hydroxylated α-Al2O3(1-102), with 4.1 terminal OH and 4.1 bridging OH per nm², recoil ejection of Al(OH) from the surface, kick along the outward normal to the group Al(OH) as a whole, which has 5 Al-O bonds to the surface and whose Al lies 2.26 Å below the highest atom, 1.22 nm² cell at 0 K by r²SCAN+rVV10 on r²SCAN geometries (remark: not checked against measurements) => neutral Al(OH) removal energy at frozen geometry 12.73 eV
Si(110), with one H on each top Si atom, then modified (added HF: 3.2 per nm²), recoil ejection of H from the surface, kick along the outward normal to the H atom, which has 1 H-Si bond to the surface and lies 0.03 Å below the highest atom, 1.25 nm² cell at 0 K by HSE06 on r²SCAN geometries (remark: the same calculation in r2SCAN missed its lab check on differences between elements' cohesive energies) => energy cost of removing a neutral hydrogen atom with all atomic positions fixed 3.84 eV